DFT results

When an O vacancy with added NH near the interface of amorphous SiO2 on amorphous InGaZnO4 (0.8 Å into the amorphous InGaZnO4 from interface 1) is calculated with r²SCAN (remark: one site in one model; shallow levels aren't counted; includes a wider rearrangement of the stack), the stable charge with the Fermi level at the VBM of amorphous InGaZnO4 is 2 e and the stable charge with the Fermi level at the CBM of amorphous InGaZnO4 is 0.00 e.
We ran HSE on V_O–S complex near the a-Al2O3/a-InGaZnO4 interface (depth in a-InGaZnO4 = 6.4 Å, relative to interface 1) (remark: one site in one model; shallow levels aren't counted; its depth differs with its charge) and found that its stable charge with the Fermi level at the VBM of amorphous InGaZnO4 is 3 e and its stable charge with the Fermi level at the CBM of amorphous InGaZnO4 is 0.00 e.